DFT results

| Compound | Symmetry | System | Functional | Result |
|---|---|---|---|---|
| Sb2(PO4)3 | No. 148 | - | r2SCAN | phonon free energy Fph(50 K) 91 meV per atom; phonon free energy Fph(100 K) 89 meV per atom; phonon free energy Fph(200 K) 81 meV per atom; phonon free energy Fph(298 K) 66 meV per atom; phonon free energy Fph(600 K) -10 meV per atom; phonon free energy Fph(1000 K) -162 meV per atom |
| Ba2ZnSe2F2 | P-4m2 | - | r2SCAN | Kurtz–Perry effective second-harmonic generation coefficient dKP 2.57 pm/V; maximum SHG coefficient d for parallel pump and harmonic polarizations 3.51 pm/V; nonlinear optical Miller delta δM 0.056 pm/V |
| K3AuSe2 | No. 167 | - | r2SCAN and r2SCAN+rVV10 | high-frequency relative permittivity 3.59; ionic permittivity 2.61; real part of the refractive index 1.89; birefringence magnitude 0.385; normal-incidence reflectivity from ε∞ 0.096; clamped-ion polarisability 22.5 Å³ per formula unit |
| SrCl2·6H2O | No. 150 | - | r2SCAN+rVV10 and r2SCAN | Raman shift of the strongest line 3577 cm^-1; area percentage of the strongest Raman peak 37; Raman efficiency of the strongest peak 120 ×10⁻⁹ per cm per sr; total Raman scattering efficiency 320 ×10⁻⁹ per cm per sr; directionally averaged high-frequency permittivity 2.37 |
| BaMgTe2 | No. 62 | - | r2SCAN+rVV10 | phonon free energy Fph(50 K) 19 meV per atom; phonon free energy Fph(100 K) 11 meV per atom; phonon free energy Fph(200 K) -19 meV per atom; phonon free energy Fph(298 K) -60 meV per atom; phonon free energy Fph(600 K) -232 meV per atom; phonon free energy Fph(1000 K) -519 meV per atom |
| CuBe2GaTe4 | I-42m | at 300 K | r2SCAN+rVV10 | phononic part of the thermal conductivity 21 W/mK; lattice thermal conductivity κl in the absence of isotopic disorder 23 W/mK; phonon thermal conductivity for a grain size of 100 nm 8.4 W/mK; lattice thermal diffusivity αL 14 mm²/s; isochoric heat capacity per unit volume 1.52 MJ/(m³ K); heat-capacity-weighted anharmonic linewidth (% of frequency) 0.67 |
| RbCuBr3 | No. 139 | - | r2SCAN+rVV10 | phonon free energy Fph(50 K) 16 meV per atom; phonon free energy Fph(100 K) 7 meV per atom; phonon free energy Fph(200 K) -27 meV per atom; phonon free energy Fph(298 K) -72 meV per atom; phonon free energy Fph(600 K) -254 meV per atom; phonon free energy Fph(1000 K) -556 meV per atom |
| AgHg2PO4 | No. 55 | - | r2SCAN | phonon free energy Fph(50 K) 63 meV per atom; phonon free energy Fph(100 K) 59 meV per atom; phonon free energy Fph(200 K) 41 meV per atom; phonon free energy Fph(298 K) 15 meV per atom; phonon free energy Fph(600 K) -101 meV per atom; phonon free energy Fph(1000 K) -308 meV per atom |
| Cu2WSe4 (copper tungsten selenide) | No. 111 | - | r2SCAN+rVV10 and r2SCAN | Raman shift of the strongest line 272 cm^-1; area percentage of the strongest Raman peak 48; Raman efficiency of the strongest peak 3500 ×10⁻⁹ per cm per sr; total Raman scattering efficiency 7300 ×10⁻⁹ per cm per sr; directionally averaged high-frequency permittivity 6.64 |
| BaAgAuGeSe4 | No. 5 | - | r2SCAN+rVV10 | specific heat capacity at constant volume cV (T = 298 K) 0.231 J g⁻¹ K⁻¹ |
| KTlO | No. 12 | - | r2SCAN+rVV10 | one-dimensional rms displacement of K atoms at 298 K 0.133 Å; one-dimensional rms displacement of Tl atoms at 298 K 0.121 Å; one-dimensional rms displacement of O atoms at 298 K 0.127 Å |
| B2 ScAl | - | Al 2p3/2 core level | HSE06 | binding energy EB (EF = 0) 72.66 eV |